DFT results

Formula; System; Functional; Result
the intermediate in the aqueous cleavage of the Si-O bond of Si(OH)3-OH by F⁻; "4 further explicit waters, etchant at 1 mol/L, associative path; at this point: adduct"; B3LYP-D4/C-PCM; "Si-O distance (bond to the leaving group) 1.679 Å; Si-F distance (new bond) 1.766 Å; angle between the new bond and the bond to the leaving group 89 degrees"
second transition state in the aqueous cleavage of the Si-O bond of Si(OSiH3)3-OH (a cluster model of SiO2) by OH⁻ with N(CH3)4⁺; "3 further explicit waters, etchant at 1 mol/L, its parts already together, associative path; at this point: Si-O breaks and H transfer"; B3LYP-D4/C-PCM; "Si-O distance (bond to the leaving group) 2.408 Å; magnitude of the imaginary frequency 186 cm-1"
TS of the ligand exchange Ta(CH3O)5(g) + Si2H6(g) → TaH(CH3O)4(g) + CH3OSiH2SiH3(g); on the singlet surface; ωB97X-D3(BJ); "Si-O distance (forming bond) 1.87 Å; Si-O Mayer bond order (forming bond) 0.57"
the second transition state in the aqueous cleavage of the Si-O bond of Si(CH2CH2CF3)(OH)2-OSiH3 (a cluster model of a low-k film or a silane's monolayer) by HF; "3 further explicit waters, etchant at 1 mol/L, associative path; at this point: H transfer"; B3LYP-D4/C-PCM; "Si-O distance (bond to the leaving group) 1.882 Å; magnitude of the imaginary frequency 551 cm-1"
fourth transition state for breaking the Si-O bond of SiF3-OSiH3 by OH⁻ in water, with SiF3-OSiH3 as a cluster model of SiO2; "4 further explicit waters, etchant at 1 mol/L, associative path; at this point: H transfer"; B3LYP-D4/C-PCM; "Si-O distance (bond to the leaving group) 1.854 Å; magnitude of the imaginary frequency 545 cm-1"
third transition state in the aqueous cleavage of the Si-O bond of Si(NH2)(OH)2-OSiH3 (a cluster model of silicon oxynitride) by two HF; "3 further explicit waters, etchant at 1 mol/L, its parts already together, associative path; at this point: 3 H transfers"; B3LYP-D4/C-PCM; "Si-O distance (bond to the leaving group) 1.831 Å; magnitude of the imaginary frequency 478 cm-1"
transition state in the aqueous cleavage of the Si-O bond of Si(C(CH3)3)(CH3)2-OSiH3 (a cluster model of a silylated oxide or low-k film) by water (helped by H3PO4); "3 further explicit waters, etchant at 1 mol/L, direct path with no adduct; at this point: Si-O forms, Si-O breaks and 2 H transfers"; B3LYP-D4/C-PCM; "Si-O distance (bond to the leaving group) 2.327 Å; magnitude of the imaginary frequency 84 cm-1; Si-O distance (forming bond) 1.905 Å; angle between the forming bond and the bond to the leaving group 171 degrees"
INT2 of the aqueous Si–O bond cleavage in the Si(OSiH3)(OH)2–OH cluster (SiO2 model) by HF2⁻ with NH4⁺; "3 further explicit waters, etchant at 1 mol/L, its parts already together, associative path; at this point: adduct"; B3LYP-D4/C-PCM; "Si-O distance (bond to the leaving group) 1.663 Å; Si-F distance (new bond) 1.705 Å; angle between the new bond and the bond to the leaving group 93 degrees"
the first transition state in the aqueous cleavage of the Si-O bond of SiH2(GeH3)-OH (a cluster model of SiGe) by HF with H3O⁺; "3 further explicit waters, etchant at 1 mol/L, its parts already together, associative path; at this point: Si-F forms and 3 H transfers"; B3LYP-D4/C-PCM; "Si-O distance (bond to the leaving group) 1.774 Å; magnitude of the imaginary frequency 245 cm-1; Si-F distance (forming bond) 2.207 Å; angle between the forming bond and the bond to the leaving group 175 degrees"